DFT results

| crystal | space group | case | functional | result |
|---|---|---|---|---|
| Mo2RuCu | P4mm | on the lattice of Ti2RuCu | GGA-PBE | density of electronic states g(E) within roughly 0.2 eV on either side of the Fermi level 1.077 states/eV per atom; mean Fermi speed 2.436 10⁵ m/s |
| A15 Ta3Sb | - | - | GGA-PBEsol | electron-phonon interaction constant lambda 0.326; conduction-electron mean free path at 300 K 6.351 nm |